r2SCAN0 run on SrO₂ (space group Cmcm, no. 63) finished: calculated Eg^dir = 5.831 eV
HSE12 run on Co₂HfGa (space group P4/mmm, no. 123) finished: volume per atom = 13.3 A^3/atom